Calculated properties

crystal, space group, method, result
Ti8C3Sb2N3, P-3m1, DFT-r2SCAN, n(Sb 5p) per atom summed over filled states 3.4; mean energy of the filled antimony 5p states measured from the Fermi level -4.43 eV; n(N 2p) per atom summed over filled states 4.2; mean energy of the filled nitrogen 2p states measured from the Fermi level -5.47 eV
LaPaS3, #62, DFT-r2SCAN, n(S 3p) per atom summed over filled states 4.5; mean energy of the filled sulfur 3p states measured from the Fermi level -4.13 eV